According to r2SCAN+SOC, Au substituting for Pt (site 4 of 4) in Pt9CuSn2 in P4/mmm (1 in 18) has a density of states within about 0.4 eV of the Fermi energy of 0.654 states/eV per atom. According to HISS, the (100) surface of Zn2TaN3 in Cmc21 (14.6 Å film) has a theoretical minimum vertical band gap of 4.230 eV. According to HISS+SOC, the neutral Va$_{\mathrm{S}}$ defect (6-fold site) in a sheet of Sb$_2$STe$_2$ (40-atom cell) (remark: doubtful: the cells may differ in a second way, such as a distortion that only some of them made, so their differences needn't come from the stated change) has a CBM depth below vacuum of 4.39 eV. At the r2SCAN+SOC level, Pt$_2$Pd$_2$Sn(110) in C2/m, no. 12 (10.2 Å film) shows a density of states within about 0.2 eV of the Fermi energy of 0.711 states/eV per atom. At the DFT (PBEsol) level, the neutral Va$_{\mathrm{Zr}}$ defect in ZrCuSi$_2$ in P4/nmm, no. 129 (32-atom cell, from the pure elements) shows a formation energy E$_f$ of 4.86 eV. At the DFT-LDA level, In$_2$AlNP$_2$ in Imm2, no. 44 (remark: doubtful: it includes the strain energy of another functional's geometry) shows a formation enthalpy of -0.31 eV per atom. According to DFT (PBEsol), the (101) surface of CaLaCo4As4 in P4/mmm (14.8 Å film) has a net spin moment of 0.15 μB/atom. According to HSE06 hybrid DFT, LaPd$_7$As$_2$(100) in I4/mmm, no. 139 (8.3 Å film) (remark: doubtful: it includes the strain energy of another functional's geometry) has a surface energy per unit area of 1.01 J/m2.